Simulation summary

| Formula | Case | Method | Pb-Br distance (center to ligand) [Å] | Br-Pb-Br angle [degrees] |
|---|---|---|---|---|
| gaseous PbBr3 | name: lead tribromide | ωB97X-D3(BJ) | 2.557 | 109 |